1. Cd4HgS2Se3 [Cm]: DFT (PBEsol) effective mass of electrons 0.04 m_e
2. Mg2TiSiN4 [#31]: MN15-L effective mass of electrons 1.01 m_e
3. LaZrSbO6 [#149]: DFT (PBEsol) effective mass of electrons 0.57 m_e
4. NaLiMn2Cl6 [#146]: SCAN (remark: doubtful) effective mass of electrons 5.59 m_e
5. CdZn2STe2 [#156]: PBEsol+D3(BJ) effective mass of electrons 0.09 m_e
6. RaSnF6 [R-3]: TASK effective mass of electrons 0.79 m_e
7. Mg8Zn2S8TeSe [#8]: HLE17 effective mass of electrons 0.27 m_e
8. Ge2SnClF7 [#8]: vdW-DF-cx effective mass of electrons 1.17 m_e